First-principles data

We ran r2SCAN+rVV10 on a surface Ti atom (bonded to 5 O, and to I of the adsorbate; 1.6 Å below the adsorbate-free surface's top heavy atom; one of 3 alike) beside intact adsorbed HfI4 on hydroxylated anatase TiO2(001), with 4.7 terminal OH per nm² (coverage 0.78 per nm²) (remark: the real surface's full reconstruction is left out) and found that its shortest bond length Ti-O is 1.85 Å, its longest bond length Ti-O is 1.97 Å and its bond length Ti-I (to the adsorbate) is 3.07 Å.